{"compound": "tetragonal AuCsCl3 perovskite", "space_group": "I4/mmm", "method": "r2SCAN+rVV10", "Vzz at the Cs nucleus [×10²¹ V/m²]": 0.49, "EFG asymmetry (Cs)": 0.00, "absolute value of eQV_zz/h at the cesium nucleus [MHz]": 0.041, "highest Cs NQR frequency [MHz]": 0.009}
{"compound": "Ni3Mg5", "space_group": "C2/c", "method": "r²SCAN", "number of 3d electrons per nickel atom in filled states": 9.2, "nickel 3d band centre (filled states only, Fermi level at zero) [eV]": -1.40}
{"compound": "GaScBa2S5", "space_group": "Cmc21", "method": "r2SCAN+rVV10", "atomic volume [A^3/atom]": 24.9}
{"compound": "CaNiTiP3O12", "space_group": "R3c", "method": "r2SCAN+U", "number of 3d electrons per nickel atom in filled states": 8.0, "nickel 3d band centre (filled states only, Fermi level at zero) [eV]": -2.99, "number of 3d electrons per titanium atom in filled states": 1.9, "titanium 3d band centre (filled states only, Fermi level at zero) [eV]": -4.48, "number of 3p electrons per phosphorus atom in filled states": 1.0, "phosphorus 3p band centre (filled states only, Fermi level at zero) [eV]": -5.46}
{"compound": "MnB4", "space_group": "Pnnm", "method": "r²SCAN", "highest spin moment in any atom-centred sphere [μB]": 0.73, "average spin splitting within 1 eV below the valence band maximum [eV]": 0.038, "splitting between spin-up and spin-down bands averaged over the bottom 1 eV of empty states [eV]": 0.11, "E(best non-AM order) − E(best AM order) [meV per magnetic atom]": 4.7}
{"compound": "CdNaCsCl4", "space_group": "P21/m", "method": "r2SCAN+rVV10", "electron effective mass [m_e]": 0.54}
{"compound": "CaK4Cl6", "space_group": "R-3c", "method": "r2SCAN+rVV10", "theoretical lowest direct bandgap [eV]": 5.85}
{"compound": "Cu2Pd", "space_group": "C2/m", "method": "r²SCAN", "product of resistivity and electron mean free path along the least favourable axis [×10⁻¹⁶ Ω m²]": 11.5}
{"compound": "Nd3MnAlS7", "space_group": "P63", "method": "r²SCAN", "ratio of bulk to shear moduli (K/G)": 1.93, "longitudinal sound velocity [km s⁻¹]": 4.77, "shear sound velocity [km s⁻¹]": 2.64, "Debye sound velocity vD [km s⁻¹]": 2.94, "T_Debye [K]": 312, "theoretical minimum κL [W/(m K)]": 0.71}
{"compound": "Ga5PtMg", "space_group": "P4/mmm", "method": "r²SCAN", "modulus of rigidity (G) [GPa]": 13.3, "Young modulus [GPa]": 38.0, "Poisson's ratio ν": 0.42, "density ρ [g/cc]": 7.66, "B [GPa]": 83.3, "A^U": 2.3}
{"compound": "Cu3Pd4Mg", "space_group": "P4/mmm", "method": "r²SCAN", "C11 [GPa]": 258, "C12 [GPa]": 66.6, "C13 [GPa]": 137, "C33 [GPa]": 183, "C44 [GPa]": 94.0, "C66 [GPa]": 22.3}
{"compound": "Al6Au12Mn", "space_group": "R-3", "method": "r²SCAN", "mean Bader charge on manganese atoms [e]": 1.06, "mean Bader charge on gold atoms [e]": -1.06, "mean Bader charge on aluminum atoms [e]": 1.95}
{"compound": "UPaO4", "space_group": "I41/amd", "method": "r2SCAN+U", "depth of the opposite-spin VBM below the overall VBM [eV]": 3.75, "energy of the other spin channel's band edge above the conduction band minimum [eV]": 0.19}
{"compound": "BiAl2Sc5", "space_group": "I4/mcm", "method": "r²SCAN", "magnetic moment per atom [μB per atom]": 0.00}
{"compound": "PtY6Se5", "space_group": "C2/m", "method": "r²SCAN", "Y–Pt nearest-neighbor distance [angstrom]": 2.76, "Y–Se nearest-neighbor distance [angstrom]": 2.91}
{"compound": "SrMoO3(HAsO4)·H2O", "space_group": "C2/c", "method": "r²SCAN", "enthalpy of formation [eV per atom]": -1.80}
{"compound": "BiCu2O6As", "space_group": "Pnma", "method": "r²SCAN", "theoretical lowest direct bandgap [eV]": 1.29, "theoretical band gap in the presence of spin-orbit coupling [eV]": 1.27}
{"compound": "MoPdRb2S4", "space_group": "Fddd", "method": "r2SCAN+rVV10 shifted to the HSE06 gap", "theoretical E_onset − Eg [eV]": 0.27, "photon energy hν at the 10 per micron onset of direct absorption [eV]": 1.70, "absorption coefficient at 589 nm from direct transitions [per μm]": 18, "η_max of an ideal 0.5 μm thick solar cell (direct transitions only) [%]": 24.0}
{"compound": "HgPF6Cl", "space_group": "C2", "method": "r2SCAN + SOC", "valence-band spin splitting [meV]": 8, "spin splitting ΔCB [meV]": 9, "spin-splitting parameter α of the conduction band [eV Å]": 0.32}
{"compound": "Ga2Ir2Y", "space_group": "I4/mmm", "method": "r²SCAN", "CIE 1976 lightness": 80, "color coordinate a*": -2, "CIELAB b*": 4, "CIELAB chroma": 4}
{"compound": "Y8In2Ga", "space_group": "C2/m", "method": "r²SCAN", "saturation magnetic polarisation Js [T]": 0.052, "spin polarization ratio at the Fermi level [%]": 0.0}
{"compound": "MgTiIn2", "space_group": "P4/mmm", "method": "r²SCAN", "product of resistivity and electron mean free path along the least favourable axis [×10⁻¹⁶ Ω m²]": 51.8}
{"compound": "Mo3V2Ta3", "space_group": "Immm", "method": "r²SCAN", "V–Mo nearest-neighbor distance [angstrom]": 2.55, "Ta–V nearest-neighbor distance [angstrom]": 2.74, "Ta–Mo nearest-neighbor distance [angstrom]": 2.76}
{"compound": "Cu2Au3Zn2", "space_group": "C2/m", "method": "r²SCAN", "shortest Cu–Cu distance [angstrom]": 2.54, "Au–Zn nearest-neighbor distance [angstrom]": 2.56, "Cu–Au nearest-neighbor distance [angstrom]": 2.60}
{"compound": "CaAl2TeO6", "space_group": "C2/c", "method": "r2SCAN shifted to the HSE06 gap", "n(0)": 1.84, "optical permittivity ε_opt": 3.38, "n(589 nm)": 1.88, "optical anisotropy Δn in the long-wavelength limit": 0.098, "double refraction for 589 nm light": 0.106, "Abbe number Vd": 31}
{"compound": "Ir4SiP", "space_group": "P4/mmm", "method": "r²SCAN", "remark": "metallic, and in good metals electrons carry most of the heat", "electronic thermal conductivity κe at 300 K estimated using the Wiedemann-Franz law [W/(m K)]": 110, "ratio of bulk to shear moduli (K/G)": 3.51, "longitudinal sound velocity [km s⁻¹]": 5.01, "shear sound velocity [km s⁻¹]": 2.28, "Debye sound velocity vD [km s⁻¹]": 2.57, "T_Debye [K]": 314, "theoretical minimum κL [W/(m K)]": 0.90}
{"compound": "C16H14Cl3N3O", "space_group": "P-1", "method": "r2SCAN+rVV10", "atomic volume [A^3/atom]": 10.5}
{"compound": "In2Pd6H", "space_group": "Fm-3m", "method": "r²SCAN", "reflectivity at 450 nm [%]": 59, "reflectivity at 550 nm [%]": 67, "reflectivity at 633 nm [%]": 69, "reflectivity at 650 nm [%]": 69}
{"compound": "NbKB2O6", "space_group": "Pmn21", "method": "r2SCAN shifted to the HSE06 gap", "n(0)": 1.76, "optical permittivity ε_opt": 3.09, "n(589 nm)": 1.79, "optical anisotropy Δn in the long-wavelength limit": 0.034, "double refraction for 589 nm light": 0.038, "Abbe number Vd": 33}
{"compound": "Na4CdH6", "space_group": "Cc", "method": "r²SCAN", "theoretical lowest direct bandgap [eV]": 4.58}
{"compound": "Sn8Ag3Sr3", "space_group": "C2/m", "method": "r²SCAN", "mean Bader charge on strontium atoms [e]": 1.38, "mean Bader charge on silver atoms [e]": -0.43, "mean Bader charge on tin atoms [e]": -0.36}
{"compound": "KAs2F7", "space_group": "P21/c", "method": "r2SCAN+rVV10 shifted to the HSE06 gap", "n(0)": 1.55, "optical permittivity ε_opt": 2.41, "n(589 nm)": 1.57, "optical anisotropy Δn in the long-wavelength limit": 0.022, "double refraction for 589 nm light": 0.024, "Abbe number Vd": 49}